crystal	symmetry	system	theory	remark	result
a regular Si-O bond near the interface of amorphous HfO2 on amorphous SiO2	-	1.3 Å into the amorphous SiO2 from interface 1, total charge 0, reaction: Si-O + H2O → Si-OH + H-O	r²SCAN+rVV10 + transition-state theory with a kT/h prefactor	one path at one site in one model; not checked against measurements	log10 of the forward rate constant (s⁻¹) from the ZPE-corrected barrier at 125 °C -31.0; log10 of the forward rate constant (s⁻¹) from the ZPE-corrected barrier at 400 °C -12.9; log10 k_−1 (k_−1 in s⁻¹, reverse step, ZPE-corrected) at 125 °C 1.1; log10 k_−1 (k_−1 in s⁻¹, reverse step, ZPE-corrected) at 400 °C 6.2
Rh	Fm3̄m, #225	Nᵢ, most stable site, N next to 6 Rh, N taken from NH3 with release of H2	PBEsol on rescaled r²SCAN geometries	the same calculation in r2SCAN missed its lab check on heats of solution	energy of solution ΔE_sol (ZPE not included) 2.77 eV; solution energy E_sol with r²SCAN ZPE 2.35 eV
cubic diamond (C)	-	Cu_C, charge -1, 2 unpaired electrons, no free-carrier scattering, 1e20 defects/cm³	PBEsol (partly with r²SCAN force constants) + T-matrix and Boltzmann transport	the same calculation in r2SCAN missed its lab check on dopants that give free carriers; leaves out scattering by the defect's spin or reorientation; rough, as its spin state depends on the k-points	mean defect scattering rate of 4 THz phonons 7.3 ns⁻¹; mean defect scattering rate of 6 THz phonons 480 ns⁻¹; mean defect scattering rate of 8 THz phonons 410 ns⁻¹; mean defect scattering rate of 12 THz phonons 190 ns⁻¹; mean defect scattering rate of 16 THz phonons 150 ns⁻¹; mean defect scattering rate of 24 THz phonons 120 ns⁻¹
Σ11 (441)/(-2-25)[1-10] asymmetric tilt grain boundary in CsCl-type NiAl	-	-	DFT (PBEsol)	not checked against measurements	ideal work of separation 3.31 J/m²
single Ni-for-Ir substitution 0.6 Å under the terminating Si plane of IrSi(011)	-	axes b < a < c	r²SCAN+rVV10 on rescaled rev-vdW-DF2 geometries	the same calculation in rev-vdW-DF2 missed its lab check on pure metals	formation energy of substitutional Ni with respect to elemental solid Ir and ferromagnetic bulk Ni 0.11 eV; E_seg (vs. equivalent site 3.5 Å deep, negative when this site is preferred) -0.01 eV
an isolated pair of neutral Te and Xe atoms	-	lowest electronic state found, relative to the separate atoms	scalar-relativistic r²SCAN	not checked against measurements	pair potential V(r) at r = 3.75 Å -0.005 eV
non-crystalline SiCN hydrogenated to 21 at.% H (cell formula Si₄₆N₃₂C₂₆H₂₈)	-	one H2O molecule, at one cell's bottleneck, in a ring of 9 Si, 4 C and 5 N atoms, centred 1.68 Å from the nearest atom of the undisturbed glass, closest contact H to N 1.52 Å	rev-vdW-DF2 on r²SCAN+rVV10 geometries	not checked against measurements; the glass is a bond-switching model; for the intact gas, which may also react with the glass	bottleneck energy of the easiest permeation path through the glass, relative to the permeant in vacuum 0.79 eV; migration barrier from the lowest-energy site to the highest saddle point on the most favorable path through the glass 1.50 eV
underdense amorphous InGaZnO₄ of density 5.53 g/cm³	-	Zn atom (bonded to 4 O; 3.63 Å from the defect) at an O vacancy holding one H (charge -1; as H on metal; the missing O was bonded to 1 Ga and 2 Zn; nearest metals Ga at 1.6 Å, Zn at 2.4 Å, Zn at 2.8 Å, Zn at 3.3 Å and Ga at 3.3 Å)	DFT (r2SCAN)	such values missed their lab check; a learned potential made the glass; metals trap two of the electrons, and in HSE06 such forms are almost never as stable as charge +1	C_Q(⁶⁷Zn) 23.8 MHz; EFG asymmetry parameter η 0.81
product complex for the gas-phase ligand-exchange reaction MoOF₄ + SiH₂Cl₂ → MoOClF₃ + SiH₂ClF	-	singlet	r²SCAN-D4//ωB97X-D3(BJ)	not checked against measurements	enthalpy minus the summed enthalpies of the isolated reactants, all at 298 K -54.7 kJ/mol
4H-SiC(0001) with 1 ML of OH (one atop each surface Si)	-	MoF6 adsorbed, 0.98 nm² cell, gas at 10 Pa	transition-state theory on optB88-vdW//r²SCAN+rVV10	not checked against measurements; an electron probably moves on adsorption; on the hexagonally stacked one of this polytype's two terraces	log10 θ_mol,eq (fractional, non-reactive) at 250 °C -7.8
GaN (P63mc) with Te on 1.39% of the N sites (6.1×10²⁰ cm⁻³)	-	periodic array of neutral dopants, at the undoped r2SCAN lattice, no spin-orbit coupling	DFT (r2SCAN)	not checked against measurements	dopant-induced VB edge shift (host-core reference) 0.032 eV; unfolded weight at the valence band edge Ev 94 %; Te contribution to the valence band maximum 9.1 %; change in CBM energy due to doping, with the host atom cores as reference -0.021 eV; Bloch spectral weight of the CB edge 96 %; proportion of the CBM wavefunction residing on Te 0.4 %
α-cristobalite SiO₂(101) surface with 4.9 single silanol groups per nm²	-	surface O atom (bonded to Si, and to Si of the adsorbate; 0.4 Å below the adsorbate-free surface's top heavy atom) beside the adsorbed product of the step O-H* + SiPh(OMe)3 → O-Si(OMe)3* + C6H6, coverage 0.61 per nm²	HSE06 ΔSCF on r²SCAN+rVV10 geometries	its lab check passed, but had no case like this; the product may have lower forms	binding energy Eb of the oxygen 1s level with respect to the vacuum level of the surface without adsorbates (calibrated to one measured line) 538.16 eV; O 1s relative binding energy (substrate line set to zero) 0.21 eV
ZnO	-	Na_Zn–Hᵢ complex, charge 0, Cs symmetry, local vibrational mode: the highest of 4, mainly a stretch of O-H	DFT (r2SCAN)	-	harmonic frequency 3576 cm⁻¹; harmonic vibrational frequency of the deuterated defect (H → D) 2603 cm⁻¹; ω_harm (¹⁶O→¹⁸O, one O at 0.97 Å from defect H) 3565 cm⁻¹
c-In₂O₃	-	Ga_In–Fᵢ complex, charge -1, on the In site with 6 O at 2.18 Å	DFT (r2SCAN)	such values missed their lab check, which had only other elements	ΔEB(In 3d) w.r.t. perfect bulk (initial-state approx., 1 atom, 1.9 Å from defect center) -0.40 eV; ΔEB(In 3d) w.r.t. perfect bulk (initial-state approx., 1 atom, 2.3 Å from defect center) -0.38 eV; ΔEB(In 3d) w.r.t. perfect bulk (initial-state approx., 1 atom, 3.4 Å from defect center) -0.16 eV; ΔEB(In 3d) w.r.t. perfect bulk (initial-state approx., 1 atom, 4.3 Å from defect center) -0.37 eV; average change in indium 3d binding energy from its perfect-crystal value for 2 atoms 5.6 Å from the defect center (initial-state approximation) -0.41 eV
aqueous conversion of [WF6(H2O)] (capped trigonal prismatic, singlet) to [WF6(H2O)2] (dodecahedral, singlet)	-	balanced by liquid water	LC-ωPBE-D3(BJ)/SMD//B3LYP-D4 with no outer waters	not checked against measurements	standard Gibbs free energy change at 25 °C 22.2 kJ/mol
gas-phase dissociative electron attachment e⁻ + RhMe3 → RhMe2⁻ + CH3	-	-	CCSD(T)//ωB97X-D3(BJ)	not checked against measurements	thermodynamic energy threshold E_thr at 0 K 1.46 eV
GaN(0001):H	-	reaction GeH4(g) + H* → GeH3* + H2(g) (exchange with a surface group; the molecule's H atom bonds to the surface group's H atom, and the rest of the molecule stays on the surface) at a surface Ga atom, H on three top atoms in four, 1.05 nm² cell	transition-state theory on rev-vdW-DF2//r²SCAN+rVV10	not checked against measurements	log10 r (r in s⁻¹ per free site), from the gas phase at 1 Torr and 700 °C -0.6; log10 r (r in s⁻¹ per free site), from the gas phase at 1 Torr and 900 °C 0.2; log10 r (r in s⁻¹ per free site), from the gas phase at 1 Torr and 1100 °C 0.8; log10[k(700 °C)/s⁻¹], starting from the adsorbed state 5.5; log10[k(900 °C)/s⁻¹], starting from the adsorbed state 6.7; log10[k(1100 °C)/s⁻¹], starting from the adsorbed state 7.5
amorphous gallium zinc oxide with an atomic Ga:Zn ratio of 5:1	-	Zn atom (bonded to 4 O; to 5 O without the defect; 2.31 Å from the defect) at an O vacancy holding one H (charge +1; as H on metal; the missing O was bonded to 2 Ga and 2 Zn; nearest metals Ga at 1.9 Å, Zn at 2.0 Å, Zn at 2.3 Å, Ga at 2.4 Å and Ga at 3.2 Å)	HSE06 on r²SCAN geometries	such values missed their lab check; a learned potential made the glass	C_Q(⁶⁷Zn) 14.1 MHz
reaction Co(CH2CHCH2)(CO)3* → Co(CH2CHCH2)(CO)2* + CO* on Co/Si-terminated CoSi(100) precovered with 3.8 CO per nm²	-	1.56 nm² cell	r²SCAN+rVV10//rev-vdW-DF2	the same calculation in rev-vdW-DF2 missed its lab check on clean surfaces' barriers; the barrier may be too high, as the path starts above the reactants' lowest state; an earlier saddle may be higher; the slab's lower magnetic state isn't used; the clean surface's value is doubtful; the clean surface's cell may differ in width	transition-state destabilization relative to the clean surface, both energies referenced to the gas (positive = less stable) 0.05 eV
Sc2Ir	Fd-3m	r2SCAN structure	LAK	-	ρ₀λ figure of merit in the constant-mean-free-path approximation 29.1 ×10⁻¹⁶ Ω m²
bixbyite Y₂O₃	-	Oᵢ, charge -1, spin 1/2, about C1 symmetry, nucleus: Y with 6 O at 2.24 to 2.30 Å, 4.21 Å from the atom with the most spin	hybrid DFT (HSE06)	this charge is never the stable one; the isotropic part lacks core polarization	⁸⁹Y principal hyperfine coupling constant (smallest in magnitude) -1.98 MHz; ⁸⁹Y HFC principal value (middle in magnitude) -2.01 MHz; yttrium-89 principal hyperfine coupling of greatest magnitude -6.01 MHz
free-standing HfO₂ slab (parent phase: monoclinic P21/c, orientation: (1̄01), cation layers: 4)	-	bare	r²SCAN+rVV10	not checked against measurements; the film left that phase as it relaxed, and what it became depends on the search	average net cation charge from Bader analysis in cation layer 1 from the surface, mean of both surfaces 2.59 e; average net cation charge from Bader analysis in cation layer 2 from the surface, mean of both surfaces 2.64 e
VN	P6̄m2, #187	V_N–H complex	r²SCAN+rVV10 on rescaled r²SCAN geometries	not checked against measurements	common logarithm of the vacancy content per matrix atom that puts half of the H in H–vacancy complexes at 100 °C -15.3; common logarithm of the vacancy content per matrix atom that puts half of the H in H–vacancy complexes at 400 °C -8.7; common logarithm of the vacancy content per matrix atom that puts half of the H in H–vacancy complexes at 800 °C -5.7
single interstitial Ru atom in a-Hf₂Si₂O₅N₂	-	charge +2, mean over cells' lowest sites	DFT (r2SCAN)	this method missed its lab check; a learned potential made the glass	minimum interatomic distance to Ru 2.08 Å
reaction SiCl₂N(CH₃)₂* → N(CH₃)₂* + SiCl₂* on Si-terminated PtSi(011) (axes b < a < c)	-	-	rev-vdW-DF2	-	d(N–Si) at the transition state for the bond being cleaved 2.66 Å; rigid-slab imaginary frequency at the first-order saddle point, given as a positive number 113 cm⁻¹; Bader charge on the adsorbate in the transition state (net) -0.31 e; zero-point energy correction to the forward activation energy -0.06 eV
amorphous indium gallium oxide with an atomic In:Ga ratio of 1:1	-	Ga atom (bonded to 4 O; 3.23 Å from the defect) at an O vacancy holding one H (charge -1; as H on metal; the missing O was bonded to 2 In and 1 Ga; nearest metals In at 1.8 Å, In at 2.1 Å, Ga at 2.1 Å, In at 3.7 Å and Ga at 3.7 Å)	DFT (r2SCAN)	such values missed their lab check; a learned potential made the glass; metals trap two of the electrons, and in HSE06 such forms are almost never as stable as charge +1	⁷¹Ga quadrupole coupling constant (C_Q) -18.7 MHz; EFG asymmetry parameter η 0.74
an isolated pair of neutral Li and Y atoms	-	lowest electronic state found, spin-unrestricted	scalar-relativistic r²SCAN	-	expectation value of the total spin-squared operator S² at r = 2.4 Å 2.29
the gas-phase reaction Rh(MeCp)(chd) → Rh(cyclo[CH2CHCHCHCHCH]) + MeCpH	-	MeCpH: 1-methylcyclopentadiene, chd: 1,3-cyclohexadiene	ωB97M-V//PBE0-D3(BJ)	not checked against measurements; a ground state's spin is unsure	reaction enthalpy ΔrH at T = 298 K 344.6 kJ/mol
single Ag atom adsorbed on a suspended 2H-MoSe₂ monolayer	-	-	dielectric-dependent range-separated hybrid r²SCAN	-	most positive stable charge state 1 e; minimum stable charge state -1 e
gaseous AlHF⁻	-	singlet, anion of: fluorohydridoaluminium	ωB97X-D3(BJ)	-	mode 1 harmonic frequency (3 modes sorted low to high) 636 cm⁻¹; mode 2 harmonic frequency (3 modes sorted low to high) 663 cm⁻¹; mode 3 harmonic frequency (3 modes sorted low to high) 1380 cm⁻¹
HfN	Fm3̄m, #225	V_Hf–H complex, H next to 1 N, including the vacancy's formation, H taken from H2 gas, removed Hf referred to the pure element	DFT (r2SCAN)	not checked against measurements	energy of solution ΔE_sol (ZPE not included) 2.48 eV; solution energy E_sol including zero-point energy 2.62 eV
CH₃N(C)CH₂(ads) on Ru(0001)	-	-	rev-vdW-DF2	-	d_min(C–Ru), adsorbate C to surface Ru 1.98 Å; d_min(N–Ru), adsorbate N to surface Ru 2.17 Å; max. C-N bond length (adsorbate) 1.49 Å; C–H bond distance in the adsorbate 1.10 Å